DFT results

| Compound | Space group | Case | Method | Remark | Result |
|---|---|---|---|---|---|
| Cu–Re pair (neutral atoms, isolated) | - | energy: CM frame, scattering: classical, potential: repulsive part, state: lowest found | scalar-relativistic r2SCAN | not checked against measurements | momentum-transfer cross section at 100 eV 4.20 Å²; momentum-transfer cross section at 300 eV 2.73 Å²; momentum-transfer cross section at 1000 eV 1.59 Å²; momentum-transfer cross section at 3000 eV 0.901 Å² |
| amorphous phase of In-Ga-Zn-O with 4:2:3 cation stoichiometry | - | O atom (bonded to 2 In and 1 Ga at 1.84 to 2.14 Å), no defects, quench #2 | HSE06 on r2SCAN geometries | such values missed their lab check; a learned potential made the glass; the sign means little, as η is near 1 | ¹⁷O quadrupolar coupling constant C_Q -3.48 MHz |
| N vacancy with added 2 F near the interface of Si3N4 on Si(001) | - | 0.1 Å on the silicon side of interface no. 1 | r2SCAN | one site in one model; not checked against measurements | passivation reaction energy referenced to molecular F2 (EF at Si mid-gap, negative = exothermic) -9.53 eV; passivation reaction energy (negative if exothermic) from 2 HF, releasing H2 (Fermi level at mid-gap of Si) -3.89 eV |
| zinc-blende ZnSe | F-43m | Sn on Zn's site, in the growth that favours it most, with chemical potentials relative to the elements of -0.54 eV for Sn and -1.33 eV for Zn | r2SCAN with HSE06 band edges | not checked against measurements | E_f(q = +2, EF = E_VBM) -0.98 eV; E_f(q = +1, EF = E_VBM) 0.11 eV; E_f(q = 0, EF = E_VBM) 1.61 eV; E_f(q = -1, EF = E_VBM) 4.77 eV; defect formation energy at mid-gap 1.32 eV |
| amorphous In-Ga-Zn oxide (In:Ga:Zn = 4:1:1) | - | O atom (bonded to 1 In, 1 Ga and 2 Zn; 2.56 Å from the defect) at an O vacancy (charge 0; the missing O was bonded to 3 In and 1 Zn; nearest metals In at 1.9 Å, In at 2.0 Å, In at 2.4 Å, Zn at 2.7 Å and Ga at 3.6 Å) | HSE06 on r2SCAN geometries | such values missed their lab check; a learned potential made the glass; it may ionize in a larger cell | ¹⁷O quadrupolar coupling constant C_Q -3.20 MHz |
| hexagonal PdTiGe | P-62m, no. 189 | structure optimized with r2SCAN | PBEsol | - | G/A (ballistic) across (0001) 0.187 ×10¹⁵ S/m²; G/A (ballistic) across (10-10) 0.137 ×10¹⁵ S/m²; G/A (ballistic) across (11-20) 0.140 ×10¹⁵ S/m²; G/A (ballistic) across (10-11) 0.179 ×10¹⁵ S/m² |
| gaseous Co(CO)(NO)(N2) | - | name: carbonyl(dinitrogen)(nitrosyl)cobalt | ωB97M-V without VV10//ωB97X-D3(BJ) | spin-contaminated | magnitude of the dipole moment 3.29 D |
| first saddle point along the reaction coordinate for Ge–Si cleavage by OH⁻ in water (SiGe modeled as a GeH2(OH)-SiH3 cluster) | - | 3 further explicit waters, etchant at 1 mol/L, associative path; at this point: Ge-O forms and H transfer | ωB97M-V/SMD//B3LYP-D4 | - | bond order (Wiberg) of the Ge–Si linkage to the departing fragment 0.97; intrinsic atomic orbital (IAO) charge on the Ge center 0.64 e; IAO-derived partial atomic charge on the Si being displaced 0.40 e; bond order (Wiberg) of the nascent Ge–O bond 0.21 |